Within transition-state theory on rev-vdW-DF2//r²SCAN+rVV10, the reaction O-H* + BuCCH → O-(BuCCH·H)* (BuCCH = 1-hexyne) on SiOCH, modeled as methylated amorphous SiO₂ with 2.8 Si-CH₃ and 1.4 OH per nm² (1.45 nm² cell, gas at 10 Pa) (remark: this method missed its lab check on sticking probabilities; one patch of a glass that a learned potential made; the slab may have a lower form) is found to have a log10 of the site-normalized net reaction rate in s⁻¹ at 150 °C, with competing channels neglected of -14.6, a log10 of the site-normalized net reaction rate in s⁻¹ at 250 °C, with competing channels neglected of -12.0, a log10 of the site-normalized net reaction rate in s⁻¹ at 350 °C, with competing channels neglected of -10.2 and a log10 of the site-normalized net reaction rate in s⁻¹ at 450 °C, with competing channels neglected of -8.9.
Within transition-state theory on r²SCAN+rVV10, the reaction SiMe2(tBu)(NMe2) → C8H20NSi* + H* (by C-H scission; SiMe2(tBu)(NMe2) = (tert-butyl)(dimethylamino)dimethylsilane) on Ru(0001) (clean surface) (1.01 nm² cell, gas at 10 Pa) (remark: this method missed its lab check on sticking probabilities; assumes that the H is carried off) is found to have a log10 of the site-normalized net reaction rate in s⁻¹ at 150 °C, with competing channels neglected of 4.3, a log10 of the site-normalized net reaction rate in s⁻¹ at 250 °C, with competing channels neglected of 4.3, a log10 of the site-normalized net reaction rate in s⁻¹ at 350 °C, with competing channels neglected of 4.2 and a log10 of the site-normalized net reaction rate in s⁻¹ at 450 °C, with competing channels neglected of 4.1.
Within transition-state theory on optB88-vdW//r²SCAN+rVV10, the reaction O-H* + Ru(tmm)(CO)3 → O-Ru(CO)3(tmm·H)* (Ru(tmm)(CO)3 = tricarbonyl(trimethylenemethane)ruthenium) on a-MoO₃ surface (4.1 OH nm⁻²) representing the native oxide of molybdenum (1.46 nm² cell, gas at 10 Pa) (remark: r2SCAN+rVV10 missed its lab check on sticking probabilities; one patch of a glass that a learned potential made; the product can fall back, so it assumes a further step that takes 1 s) is found to have a log10 of the site-normalized net reaction rate in s⁻¹ at 150 °C, with competing channels neglected of -0.3, a log10 of the site-normalized net reaction rate in s⁻¹ at 250 °C, with competing channels neglected of -0.9, a log10 of the site-normalized net reaction rate in s⁻¹ at 350 °C, with competing channels neglected of -2.8 and a log10 of the site-normalized net reaction rate in s⁻¹ at 450 °C, with competing channels neglected of -4.2.
The reaction HfCp(NMe2)3 → Hf(C5H5)(NMe2)2* + NMe2* (HfCp(NMe2)3 = (cyclopentadienyl)tris(dimethylamido)hafnium) at a full inhibitor layer of pyridine (bound by pyridine → C5H4N* + ½ H2; 4.7 per nm²) on bare W(110) (1.48 nm² cell, gas at 10 Pa) was studied in transition-state theory on optB88-vdW//r²SCAN+rVV10 (remark: not checked against measurements; from a constrained structure, not a true saddle; the final products' energy is unknown; with estimated vibrations), where its log10 of the site-normalized net reaction rate in s⁻¹ at 150 °C, with competing channels neglected equals -66.6, its log10 of the site-normalized net reaction rate in s⁻¹ at 250 °C, with competing channels neglected equals -55.2 and its log10 of the site-normalized net reaction rate in s⁻¹ at 350 °C, with competing channels neglected equals -47.5.
The reaction Ru(EtCp)2 → Ru(EtCp)* + EtCp* (Ru(EtCp)2 = bis(ethylcyclopentadienyl)ruthenium) on unpassivated a-Al₂O₃ slab without adsorbates (1.11 nm² cell, gas at 10 Pa) was studied in transition-state theory on optB88-vdW//r²SCAN+rVV10 (remark: r2SCAN+rVV10 missed its lab check on sticking probabilities; includes a rearrangement of the surface; one patch of a glass that a learned potential made; the product can fall back, so it assumes a further step that takes 1 s; the saddle covers only part of the step), where its log10 of the site-normalized net reaction rate in s⁻¹ at 150 °C, with competing channels neglected equals -19.7, its log10 of the site-normalized net reaction rate in s⁻¹ at 250 °C, with competing channels neglected equals -15.8, its log10 of the site-normalized net reaction rate in s⁻¹ at 350 °C, with competing channels neglected equals -13.5 and its log10 of the site-normalized net reaction rate in s⁻¹ at 450 °C, with competing channels neglected equals -13.3.
Within transition-state theory on optB88-vdW//r²SCAN+rVV10, the reaction Zr(NMe2)4 → Zr(NMe2)3* + NMe2* (Zr(NMe2)4 = tetrakis(dimethylamido)zirconium) at a full inhibitor layer of acetic acid (bound by AcOH → C2H3O2* + ½ H2; 6.7 per nm²), less one molecule per cell, on Cu(111) (clean surface) (1.48 nm² cell, gas at 10 Pa) (remark: not checked against measurements; a higher saddle may lie on the way; the inhibitors move aside, over an unknown barrier; the product can fall back, so it assumes a further step that takes 1 s; the top may be a constrained point on the way into the layer; with estimated vibrations) is found to have a log10 of the site-normalized net reaction rate in s⁻¹ at 150 °C, with competing channels neglected of -2.4, a log10 of the site-normalized net reaction rate in s⁻¹ at 250 °C, with competing channels neglected of -5.3 and a log10 of the site-normalized net reaction rate in s⁻¹ at 350 °C, with competing channels neglected of -7.2.
Within transition-state theory on r²SCAN+rVV10, the reaction C5H9O2* + H2 → tBuCOOH + H* at a full inhibitor layer of pivalic acid (bound by tBuCOOH + NH2* → C5H9O2* + NH3; 3.4 per nm²) on NH₂/NH-terminated amorphous Si₃N₄ (4.3 NH₂/nm², 4.3 NH/nm²) (1.16 nm² cell, gas at 10 Pa) (remark: this method missed its lab check on layers' densities and losses; a higher saddle may lie on the way; its edge-sharing tetrahedra may be unusually reactive; one patch of a glass that a learned potential made; the loss may only thin the layer; the slab has a lower form) is found to have a log10 of the site-normalized net reaction rate in s⁻¹ at 150 °C, with competing channels neglected of -20.5, a log10 of the site-normalized net reaction rate in s⁻¹ at 250 °C, with competing channels neglected of -16.2, a log10 of the site-normalized net reaction rate in s⁻¹ at 350 °C, with competing channels neglected of -13.3 and a log10 of the site-normalized net reaction rate in s⁻¹ at 450 °C, with competing channels neglected of -11.2.
The reaction Ru(EtCp)2 → C14H17Ru* + H* (by C-H scission, on the surface's metal atoms; Ru(EtCp)2 = bis(ethylcyclopentadienyl)ruthenium) at a full inhibitor layer of acetic acid (bound by AcOH → C2H3O2* + ½ H2; 5.6 per nm²) on TiN(100) (clean surface) (1.78 nm² cell, gas at 10 Pa) was studied in transition-state theory on r²SCAN+rVV10 (remark: not checked against measurements; from a constrained structure, not a true saddle; the final products' energy is unknown; with estimated vibrations), where its log10 of the site-normalized net reaction rate in s⁻¹ at 150 °C, with competing channels neglected equals -31.7, its log10 of the site-normalized net reaction rate in s⁻¹ at 250 °C, with competing channels neglected equals -25.8 and its log10 of the site-normalized net reaction rate in s⁻¹ at 350 °C, with competing channels neglected equals -21.8.
Within transition-state theory on rev-vdW-DF2//r²SCAN+rVV10, the reaction Hf(OtBu)4 → Hf(OtBu)3* + OtBu* (Hf(OtBu)4 = tetrakis(tert-butoxo)hafnium) on Mo(110) (clean surface) (1.54 nm² cell, gas at 10 Pa) (remark: this method missed its lab check on sticking probabilities) is found to have a log10 of the site-normalized net reaction rate in s⁻¹ at 150 °C, with competing channels neglected of 4.1, a log10 of the site-normalized net reaction rate in s⁻¹ at 250 °C, with competing channels neglected of 4.0, a log10 of the site-normalized net reaction rate in s⁻¹ at 350 °C, with competing channels neglected of 4.0 and a log10 of the site-normalized net reaction rate in s⁻¹ at 450 °C, with competing channels neglected of 3.7.
The reaction [C6H6N]* + Hf(MeCp)2Me(OMe) → Me* + [C6H6N]Hf(MeCp)2(OMe) (Hf(MeCp)2Me(OMe) = methoxo(methyl)bis(methylcyclopentadienyl)hafnium) at a full inhibitor layer of aniline (bound by aniline + OH* → C6H6N* + H2O; 4.2 per nm²), less one molecule per cell, on non-crystalline HfO₂ with 6.7 surface OH groups per square nanometer (1.19 nm² cell, gas at 10 Pa) was studied in transition-state theory on HSE06-D3(BJ)//r²SCAN+rVV10 (remark: not checked against measurements; one patch of a glass that a learned potential made; with estimated vibrations), where its log10 of the site-normalized net reaction rate in s⁻¹ at 150 °C, with competing channels neglected equals -22.4, its log10 of the site-normalized net reaction rate in s⁻¹ at 250 °C, with competing channels neglected equals -18.9 and its log10 of the site-normalized net reaction rate in s⁻¹ at 350 °C, with competing channels neglected equals -16.5.
The reaction O-H* + MoCl5 → O-MoCl4* + HCl at a full inhibitor layer of ethanol (bound by EtOH + OH* → C2H5O* + H2O; 4.7 per nm²), less one molecule per cell, on amorphous Ta2O5 with 4.7 OH per nm² (1.27 nm² cell, gas at 10 Pa) was studied in transition-state theory on optB88-vdW//r²SCAN+rVV10 (remark: not checked against measurements; a surface atom is drawn up, over an unknown barrier; from a constrained structure, not a true saddle; one patch of a glass that a learned potential made; the slab has a lower form; the top may be a constrained point on the way into the layer; with estimated vibrations), where its log10 of the site-normalized net reaction rate in s⁻¹ at 250 °C, with competing channels neglected equals 1.5, its log10 of the site-normalized net reaction rate in s⁻¹ at 400 °C, with competing channels neglected equals 1.2 and its log10 of the site-normalized net reaction rate in s⁻¹ at 550 °C, with competing channels neglected equals 1.0.
The reaction [C4H9O3P]H* + Ru(EtCp)2 → [C4H9O3P]Ru(EtCp)* + EtCpH (Ru(EtCp)2 = bis(ethylcyclopentadienyl)ruthenium) at a full inhibitor layer of butylphosphonic acid (bound by BuPO3H2 + H* → PC4H10O3* + H2; 5.1 per nm²), less one molecule per cell, on Si(100)-2×1:H, with a single H on every dimer atom (1.18 nm² cell, gas at 10 Pa) was studied in transition-state theory on HSE06-D3(BJ)//r²SCAN+rVV10 (remark: not checked against measurements; a higher saddle may lie on the way; with estimated vibrations), where its log10 of the site-normalized net reaction rate in s⁻¹ at 150 °C, with competing channels neglected equals -47.2, its log10 of the site-normalized net reaction rate in s⁻¹ at 250 °C, with competing channels neglected equals -38.8 and its log10 of the site-normalized net reaction rate in s⁻¹ at 350 °C, with competing channels neglected equals -33.1.